DFT results

We ran ωB97M-V//ωB97X-D3(BJ) on the removal of one iodine atom from an isolated IrO$_2$I molecule to leave IrO$_2$ (remark: not checked against measurements) and found that its energy required to break the bond at T = 0 K is 2.34 eV. We ran r2SCAN-D4//ωB97X-D3(BJ) on the gas-phase dissociation CF2ClI → CF2Cl + I (remark: not checked against measurements) and found that its energy required to break the bond at T = 0 K is 1.95 eV. When the loss of CO from Mo(CO)4(N2) to give Mo(CO)3(N2) in the gas phase is calculated with ωB97M-V//ωB97X-D3(BJ) (remark: not checked against measurements), the energy required to break the bond at T = 0 K is 1.48 eV. When CoCl$_2$(NH$_2$) → CoCl$_2$ + NH$_2$ (gas phase) is calculated with B2GP-PLYP-D3(BJ)//ωB97X-D3(BJ) (remark: not checked against measurements; an electronic state is unsure), the energy required to break the bond at T = 0 K is 1.01 eV.